Calculations on Sr15Cu8GaIr8O48 (P1) with r2SCAN+U yield a shear modulus of 48 GPa and a Young's modulus of 127 GPa. With r2SCAN+rVV10, we obtain for AgPd8Se15 (R3) a bulk modulus of 97 GPa.